{"formula": "ScRbS2O8", "sg": "P-3", "case": "neutral V_O center (4-fold site), 36-atom cell, from the pure elements", "xc": "DFT (r2SCAN)", "energy of formation [eV]": 2.63}
{"formula": "Ir3Ti4", "sg": "P6_3/m", "xc": "PET-OMAD-S (machine-learned potential)", "lowest zone-centre optic mode frequency (negative when imaginary) [cm^-1]": 99.34}
{"formula": "NpB12", "sg": "Fm-3m", "case": "(001)-oriented surface, 3.7 Å film", "xc": "DFT (LDA)", "magnetization M [μB per atom]": 0.28}
{"formula": "SnTeS4", "sg": "P2/m", "xc": "HSE06+D3", "theoretical minimum direct band gap [eV]": 1.691}
{"formula": "ZrScPSe", "sg": "R3m", "case": "neutral P_Se center, 52-atom cell, from the pure elements", "xc": "DFT-PBEsol", "energy of formation [eV]": 0.51}
{"formula": "Ga2ZnY", "sg": "P4/mmm", "case": "neutral V_Y center, 32-atom cell", "xc": "r2SCAN+rVV10", "near-Fermi-level density of states (DOS, window half-width ≈ 0.4 eV) [states/eV per atom]": 0.354}
{"formula": "Mg2BaAs2", "sg": "I4/mmm", "case": "(100)-oriented surface, 12.9 Å film", "xc": "hybrid DFT (HSE06)", "surface energy γ [J/m^2]": 0.91}
{"formula": "CuAsF5", "sg": "C2/c", "case": "free-standing 2D crystal, 1 layer", "xc": "r2SCAN+D3(BJ)", "remark": "not the ground state; doubtful", "CBM effective mass [m_e]": 1.82}
{"formula": "β-Ge3N4", "case": "Ta_Ge center, 1 in 12", "xc": "vdW-DF2", "remark": "doubtful: it includes the strain energy of another functional's geometry", "substitution energy E_sub [eV]": -1.55}
{"formula": "Hf2ZrTaS8", "sg": "P2/m", "xc": "r2SCAN+D3(BJ)", "near-Fermi-level density of states (DOS, window half-width ≈ 0.4 eV) [states/eV per atom]": 0.271}
{"formula": "anticotunnite Li2O", "case": "(001)-oriented surface, 5.8 Å film", "xc": "HSE12s", "E_vac − E_VBM [eV]": 4.68}
{"formula": "InAlGa2Ru8Sc4", "sg": "I4/mmm", "xc": "DFT (r2SCAN)", "density ρ [g cm⁻³]": 8.640, "average distance from each atom to its closest neighbor [angstrom]": 2.678, "lattice constant a [angstrom]": 6.248, "length of lattice vector c [angstrom]": 12.50, "mean Al–neighbor distance (8 nearest neighbors) [angstrom]": 2.653, "mean In–neighbor distance (8 nearest neighbors) [angstrom]": 2.807}
{"formula": "HfSn2GeO8", "sg": "Cmmm", "xc": "MACE-MPA-0 (machine-learned potential)", "lowest zone-centre optic mode frequency (negative when imaginary) [cm^-1]": 110.9}
{"formula": "Sn3BiTe4", "sg": "R-3m", "case": "neutral O interstitial, 32-atom cell", "xc": "DFT-PBEsol", "near-Fermi-level density of states (DOS, window half-width ≈ 0.4 eV) [states/eV per atom]": 0.348}
{"formula": "Y2LuScO6", "sg": "P21/c", "case": "(001) surface, 8.6 Å film", "xc": "DFT-PBEsol", "surface energy γ [J/m^2]": 1.30}
{"formula": "CoPS", "sg": "Pca2_1", "xc": "hybrid DFT (HSE06)", "remark": "doubtful", "direction-averaged hole mass m_h (harmonic mean) [m_e]": 0.371}
{"formula": "Fe11Si5", "sg": "Pm-3m", "case": "Li_Si center (site 2 of 3), 1 in 10", "xc": "r2SCAN+rVV10", "remark": "doubtful: the cells may be in different spin or electronic states, so their differences needn't come from the stated change", "spin polarization around the Fermi energy [%]": -34.71, "net spin magnetic moment per cell [Bohr magnetons]": 44.02}
{"formula": "RbKAuP", "sg": "P21/m", "case": "Zn substituting for Au, 1 in 8", "xc": "hybrid DFT (HSE06)", "remark": "doubtful: it includes the strain energy of another functional's geometry", "substitution energy E_sub [eV]": 1.35}
{"formula": "Sn3Y5", "sg": "P6_3/mcm", "case": "La_Y center (15-fold site), 1 in 20", "xc": "DFT (r2SCAN)", "lattice constant a [angstrom]": 8.984, "length of lattice vector c [angstrom]": 6.616, "mean distance between the dopant and its 15 nearest neighbours [angstrom]": 3.721, "relative change in volume per atom [%]": 1.027}
{"formula": "Mo4Ta5Hf", "sg": "P4/mmm", "xc": "DFT (r2SCAN)", "volume per atom [Å³ per atom]": 17.3}
{"formula": "Zn2Ni6N", "sg": "P4/mmm", "xc": "DFT (r2SCAN)", "near-Fermi-level density of states (DOS, window half-width ≈ 0.4 eV) [states/eV per atom]": 0.715}
{"formula": "Mn3Sn", "sg": "P63/mmc", "xc": "PET-OMat-S (machine-learned potential)", "volume per atom [Å³ per atom]": 13.1}
{"formula": "PtMg4Si2", "sg": "R-3m", "case": "(11-20)-oriented surface, 8.8 Å film", "xc": "DFT-PBEsol", "electron work function [eV]": 3.93}
{"formula": "Cs2TeCl4Br2", "sg": "I4/mmm", "xc": "DFT (r2SCAN)", "volume per atom [Å³ per atom]": 34.5}
{"formula": "ZrPt3S2Se6", "sg": "P3m1", "case": "neutral Li interstitial, 36-atom cell", "xc": "GFN1-xTB (tight binding)", "near-Fermi-level density of states (DOS, window half-width ≈ 0.4 eV) [states/eV per atom]": 0.569}
{"formula": "La2Ni3IrGe4", "sg": "Cmm2", "case": "As substituting for Ge (next to 2 Ir and 2 Ni), 1 in 12", "xc": "DFT (r2SCAN)", "lattice constant a [angstrom]": 6.016, "lattice parameter b [angstrom]": 6.055, "length of lattice vector c [angstrom]": 9.679, "mean distance between the dopant and its 4 nearest neighbours [angstrom]": 2.444, "relative change in volume per atom [%]": 0.091}
{"formula": "Ni4Pt2Co", "sg": "R3m", "xc": "DFT-PBEsol", "lowest zone-centre optic mode frequency (negative when imaginary) [cm^-1]": 47.20}
{"formula": "CoWZrSi2", "sg": "I-4m2", "case": "(100)-oriented surface, 7.5 Å film", "xc": "BEEF-vdW", "remark": "doubtful: it includes the strain energy of another functional's geometry", "surface energy γ [J/m^2]": 2.11}
{"formula": "Ag2Na4PSb", "sg": "Amm2", "case": "Si_Sb center, 1 in 4", "xc": "AM05", "theoretical largest energy gap near the Fermi level [eV]": 0.335, "theoretical HOMO-LUMO gap [eV]": 0.000}
{"formula": "LaCsSTe", "sg": "R3m", "case": "(11-20)-oriented surface, 11.2 Å film", "xc": "HISS", "theoretical bandgap energy [eV]": 2.61}
{"formula": "RuP", "sg": "C2/m", "xc": "DFT (r2SCAN)", "volume per atom [Å³ per atom]": 13.6}
{"formula": "Hf2TiC2N", "sg": "P3m1", "case": "P_C center (next to 3 Hf and 3 Ti), 1 in 8", "xc": "PET-OMat-S (machine-learned potential)", "substitution energy E_sub [eV]": 0.86}